When Mn4PAs3 in Pm is calculated with r2SCAN meta-GGA (remark: doubtful), the V/N is 16.7 A^3/atom.
We ran r2SCAN meta-GGA on Cu4Zn5 in I4/mmm and found that its V/N is 12.7 A^3/atom.
We ran HSE06 hybrid DFT on RbLi2AcBi2 in C2/m and found that its V/N is 33.6 A^3/atom.
We ran PET-OMat-S (machine-learned potential) on TiCuGeSi in P4/nmm and found that its V/N is 14.4 A^3/atom.
When Pb3ZnSTeSe2 in Amm2 is calculated with HSE12 (remark: doubtful: it relaxed to a cell whose proportions differ from the given one's by over 8%), the V/N is 29.9 A^3/atom.
When La2Cu5PdNi4 in Cmmm is calculated with r2SCAN meta-GGA, the V/N is 15.0 A^3/atom.
We ran SevenNet-l3i5 (machine-learned potential) on Ti4SiC2As in P-6m2 and found that its V/N is 13.1 A^3/atom.
When Zr5VRu4 in P4/mmm is calculated with r2SCAN meta-GGA (remark: not the ground state; doubtful), the V/N is 17.5 A^3/atom.
We ran GGA-PBEsol on SnGe in Pmma and found that its V/N is 28.6 A^3/atom.
When BaSrBi2O6 in Cm is calculated with GGA-PBEsol, the V/N is 16.0 A^3/atom.
When Ca5Ir3O12 in P-62m is calculated with r2SCAN meta-GGA, the V/N is 12.1 A^3/atom.
When CoNiAl3 in P3m1 is calculated with EAM (force field), the V/N is 15.6 A^3/atom.
When HfZrCu6 in R-3 is calculated with r2SCAN meta-GGA, the V/N is 14.2 A^3/atom.
When Rb2Cu2Mn2TeS3 in C2 is calculated with PET-OMat-S (machine-learned potential) (remark: not the ground state), the V/N is 24.4 A^3/atom.
We ran PET-OMat-S+D3(BJ) (machine-learned potential) on Sb2SSe2 in C2/m and found that its V/N is 25.6 A^3/atom.
When Ag8AlGa3 in Cm is calculated with GGA-PBEsol, the V/N is 16.3 A^3/atom.